First-principles data

NiRhIr2 [I-4m2] by r2SCAN meta-GGA → states at the Fermi level 1.09 per eV per atom
CaLa2Se4 [P2/m] by HSE06 hybrid DFT → calculated band gap 2.00 eV
Ge2SbS3 [P21/m] by r²SCAN+rVV10 → colour CIELAB (L*) 65, colour CIELAB (a*) -3, colour CIELAB (b*) -5, colour CIELAB (C*) 5
K4Sc3US8 [R-3m] by r2SCAN meta-GGA → spin polarisation of current 98 %
Sc2AlGe2 [P4/mbm] by r2SCAN meta-GGA → field gradient Vzz (Sc) 1.60 ×10²¹ V/m², field gradient's asymmetry (Sc) 0.42, quadrupole coupling size (Sc) 8.52 MHz, highest NQR line (Sc) 1.79 MHz, field gradient Vzz (Al) -0.68 ×10²¹ V/m², field gradient's asymmetry (Al) 0.00
Hf3RhC [Cmcm] by r2SCAN meta-GGA → shear modulus 66.5 GPa, Young's modulus 177 GPa, Poisson ratio 0.33, density 12.9 g/cm³, hydrostatic bulk modulus 174 GPa, universal anisotropy index 0.61
C19H14ClCuN3O [P-1] by r²SCAN+rVV10 → site moments (Cu) 0.61 μB, site moments (O) 0.05 μB, site moments (Cl) 0.06 μB
CoSnF4 [C2] by r²SCAN+U → electron mass (along b) 0.97 m_e, electron mass (at 8° from c) 1.8 m_e, electron mass (at 8° from the normal to the bc plane) 6.2 m_e